| Formula | Case | Theory | Remark | Result |
|---|---|---|---|---|
| Si substituting for Mo at the coincidence interface of tetragonal MoSi2(110) with Ti-terminated TiN(111) | one antisite atom per 0.71 nm², matched at 4:9 surface cells, rotated by 0.1°, TiN strained by 0.9% and 0.6% | r²SCAN | not checked against measurements; an idealized interface, with no sites tried inside the TiN | segregation energy from a substitutional site in bulk MoSi2 (negative if bound) (most stable site) -4.19 eV |
| Si substituting for Mo at the coincidence interface of tetragonal MoSi2(110) with Si-terminated 3C-SiC(111) | Mo-site antisite (2.8 Å from the interface plane, one per 0.71 nm²), 4:9 commensurate cells, misorientation 0.1°, SiC strains -2% and -2.3% | r²SCAN | not checked against measurements; an idealized interface, with no sites tried inside the SiC | segregation energy from a substitutional site in bulk MoSi2 (negative if bound) -2.03 eV |
| Ru substitution for Mo at the (112)[1-10] symmetric tilt GB in C11b-type MoSi2 | solute coverage of one atom per 0.82 nm² | GGA-PBEsol | not checked against measurements | segregation energy from a substitutional site in bulk MoSi2 (negative if bound) (most stable site) -0.39 eV |
| Mo substituting for Si at the coincidence interface of tetragonal MoSi2(110) with Ti(0001) | one antisite atom per 0.71 nm², matched at 4:9 surface cells, rotated by 0.1°, Ti strained by 2.8% and 2.5% | GGA-PBEsol | not checked against measurements; an idealized interface, with no sites tried inside the Ti; a lower, rearranged form isn't counted | segregation energy from a substitutional site in bulk MoSi2 (negative if bound) (most stable site) -2.35 eV |
| As substituting for Si at the coincidence interface of tetragonal MoSi2(110) with Ta-terminated WC-type TaN(0001) | areal solute density 1/0.71 nm⁻², commensurate 4:9 surface cells, θ = 0.1°, ε(TaN) = 2.8%, 2.5% | r²SCAN | not checked against measurements; an idealized interface, with no sites tried inside the TaN | segregation energy from a substitutional site in bulk MoSi2 (negative if bound) (most stable site) -0.22 eV |
| Cl substituting for Si at the coincidence interface of tetragonal MoSi2(110) with β-Si3N4(0001) | substituting for Si on the interface plane, one solute atom per 0.53 nm², matched at 3:1 surface cells, rotated by 29.9°, Si3N4 strained by 3.1% and 2.8% | r²SCAN | not checked against measurements; an idealized interface, with no sites tried inside the Si3N4; the solute relaxes over 1 Å off that site | segregation energy from a substitutional site in bulk MoSi2 (negative if bound) -1.99 eV |
| S substituting for Mo at the coincidence interface of tetragonal MoSi2(110) with N-terminated wurtzite AlN(000-1) | areal solute density 1/0.71 nm⁻², commensurate 4:9 surface cells, θ = 0.1°, ε(AlN) = -2.8%, -3.1% | GGA-PBEsol | not checked against measurements; an idealized interface, with no sites tried inside the AlN; the solute relaxes over 1 Å off that site | segregation energy from a substitutional site in bulk MoSi2 (negative if bound) (most stable site) -3.47 eV |